chromium iron arsenide (Cr₃FeAs₄) (space group P2/m) was studied in r2SCAN (remark: metallic, and in good metals electrons carry most of the heat), where its K/μ equals 1.73, its speed of sound (longitudinal) equals 5.25 km s⁻¹, its transverse sound velocity equals 3.00 km s⁻¹, its mean sound velocity v_m equals 3.33 km s⁻¹, its Debye temp. equals 389 K and its minimum phonon thermal conductivity equals 0.96 W/(m·K).